PBEsol run on Ba2TiSnO6 [P4/mmm], on the lattice of Ba2ZrSnO6 (remark: without LO-TO splitting) finished: top zone-centre optical mode = 600 1/cm
r²SCAN+D3(BJ)-ATM run on CdHfN2 [P3m1] (remark: without LO-TO splitting) finished: top zone-centre optical mode = 672 1/cm
PBEsol run on BaCdBiBr [P4/nmm] (remark: without LO-TO splitting) finished: top zone-centre optical mode = 143 1/cm
r²SCAN+D3(BJ) run on C12H24MnN6O2S4 [P21/c], at 2 GPa (remark: without LO-TO splitting) finished: top zone-centre optical mode = 3535 1/cm
PET-OMAD-S (machine-learned potential) run on Mg3Al2S6 [R3] (remark: without LO-TO splitting) finished: top zone-centre optical mode = 421 1/cm
PBEsol run on Ag5Zn4Al [P4/mmm] (remark: without LO-TO splitting) finished: top zone-centre optical mode = 242 1/cm
r²SCAN+D3(BJ) run on C10H2I2O2S2 [P21/c], at 4.5 GPa (remark: without LO-TO splitting) finished: top zone-centre optical mode = 3229 1/cm
HSE06+D3(BJ) run on C22H14N2 [P21/c], at 2 GPa (remark: without LO-TO splitting) finished: top zone-centre optical mode = 3603 1/cm
PET-OMat-S (machine-learned potential) run on MgRh6Cu [C2/m] (remark: without LO-TO splitting) finished: top zone-centre optical mode = 322 1/cm
BEEF-vdW run on Li2GeI4 [I4/mmm] (remark: without LO-TO splitting) finished: top zone-centre optical mode = 312 1/cm
SevenNet-0 (machine-learned potential) run on Tl2Cu2TiSe4 [C2/m] (remark: without LO-TO splitting) finished: top zone-centre optical mode = 195 1/cm
MACE-MPA-0 (machine-learned potential) run on Pt2NiIrAl6 [P3m1] (remark: without LO-TO splitting) finished: top zone-centre optical mode = 369 1/cm
PBEsol run on Cs3AgGe4 [Pmmn] (remark: without LO-TO splitting) finished: top zone-centre optical mode = 267 1/cm
Stillinger-Weber (force field) run on Cd2HgSe2Te [P3m1] (remark: without LO-TO splitting) finished: top zone-centre optical mode = 249 1/cm
PET-OMat-S (machine-learned potential) run on MnFe3Sn4 [R3] (remark: without LO-TO splitting) finished: top zone-centre optical mode = 227 1/cm
PET-OMat-S (machine-learned potential) run on W3Nb3Pt2 [Pmm2] (remark: without LO-TO splitting) finished: top zone-centre optical mode = 331 1/cm